{"compound": "amorphous HfO2 with 6.7 OH per nm²", "system": "reaction FC6H4NH2* → FC6H4NH2 at a full inhibitor layer of FC6H4NH2 (bound by FC6H4NH2 + OH* → C6H5NF* + H2O; 3.3 per nm²), 1.19 nm² cell", "method": "r2SCAN+rVV10", "remark": "this method missed its lab check on layers' densities and losses; one patch of a glass that a learned potential made; the saddle may be that of another motion", "activation barrier [eV]": 0.43}